InGaZnO₄ in the amorphous phase, Zn atom (neighbours O at 1.92, 1.94, 2.01 and 2.04 Å; nearest metal Ga at 3.24 Å; 2.35 Å from the defect) at an O vacancy (charge +2; the missing O was bonded to 1 In, 1 Ga and 2 Zn; nearest metals Zn at 2.2 Å, Zn at 2.4 Å, In at 2.4 Å, Ga at 3.0 Å and In at 3.6 Å)
functional: DFT-r2SCAN
remark: not checked against measurements; a learned potential made the glass; includes a lasting rearrangement of the glass; without the cell's charged background, about 0.2 eV higher per unit of positive charge; with the core hole its sign may differ
initial-state Zn 1s binding-energy shift (relative to its element's mean in the defect-free film): -0.22 eV
initial-state Zn 1s binding-energy shift (relative to the same atom without the defect): -0.47 eV